{"compound": "Y3RhAl3Sn2", "space_group": "P-62m", "method": "r2SCAN", "average interband ε₂ between 800 and 2500 nm": 16}
{"compound": "rhombohedral Sc4IrCu2Al", "space_group": "R-3m", "method": "r2SCAN", "average interband ε₂ between 800 and 2500 nm": 32}
{"compound": "Ag2Zn2Sn", "space_group": "P4/mbm", "method": "r2SCAN", "average interband ε₂ between 800 and 2500 nm": 56}
{"compound": "tetragonal SrZn4Si3", "space_group": "P4/mmm", "method": "r2SCAN", "average interband ε₂ between 800 and 2500 nm": 18}
{"compound": "tetragonal LaMg9Rh2", "space_group": "I41/amd", "method": "r2SCAN", "average interband ε₂ between 800 and 2500 nm": 48}
{"compound": "hexagonal Ti4GeC2As", "space_group": "P-6m2", "method": "r2SCAN", "average interband ε₂ between 800 and 2500 nm": 32}
{"compound": "HfZr2Ru3", "space_group": "P4/mmm", "method": "r2SCAN", "average interband ε₂ between 800 and 2500 nm": 29}
{"compound": "tetragonal Ca2PdCu4As3", "space_group": "P-4m2", "method": "r2SCAN", "average interband ε₂ between 800 and 2500 nm": 17}
{"compound": "orthorhombic Y3Pt2Si3", "space_group": "Cmcm", "method": "r2SCAN", "average interband ε₂ between 800 and 2500 nm": 26}
{"compound": "orthorhombic Y7Ir2Se2", "space_group": "Imm2", "method": "r2SCAN", "average interband ε₂ between 800 and 2500 nm": 30}
{"compound": "AgSn2GeSe4", "space_group": "P2/m", "method": "r2SCAN", "average interband ε₂ between 800 and 2500 nm": 17}
{"compound": "monoclinic W2Rh4Pt3", "space_group": "C2/m", "method": "r2SCAN", "average interband ε₂ between 800 and 2500 nm": 73}
{"compound": "orthorhombic Ba2AlGe3", "space_group": "Pmm2", "method": "r2SCAN", "average interband ε₂ between 800 and 2500 nm": 22}
{"compound": "V6CrCo", "space_group": "Pm-3", "method": "r2SCAN", "average interband ε₂ between 800 and 2500 nm": 68}
{"compound": "tetragonal Sr2ScNi3As4", "space_group": "P-4m2", "method": "r2SCAN", "average interband ε₂ between 800 and 2500 nm": 16}
{"compound": "Zr3NiRhAuAl3", "space_group": "P-6", "method": "r2SCAN", "average interband ε₂ between 800 and 2500 nm": 34}
{"compound": "tetragonal Ta2VCo9", "space_group": "P4/mmm", "method": "r2SCAN", "average interband ε₂ between 800 and 2500 nm": 31}
{"compound": "Ti4CSb", "space_group": "C2/c", "method": "r2SCAN", "average interband ε₂ between 800 and 2500 nm": 35}
{"compound": "tetragonal ScMg4", "space_group": "I4/m", "method": "r2SCAN", "average interband ε₂ between 800 and 2500 nm": 48}
{"compound": "rhombohedral Y4CuAg2Zn", "space_group": "R-3m", "method": "r2SCAN", "average interband ε₂ between 800 and 2500 nm": 29}
{"compound": "hexagonal Pd5In", "space_group": "P-62m", "method": "r2SCAN", "average interband ε₂ between 800 and 2500 nm": 44}
{"compound": "La7SiBi2N2", "space_group": "I4/mmm", "method": "r2SCAN+rVV10", "average interband ε₂ between 800 and 2500 nm": 18}
{"compound": "orthorhombic CuAu2Zn3", "space_group": "Cmmm", "method": "r2SCAN", "average interband ε₂ between 800 and 2500 nm": 19}
{"compound": "orthorhombic CaZr2N3", "space_group": "Immm", "method": "r2SCAN", "average interband ε₂ between 800 and 2500 nm": 6.6}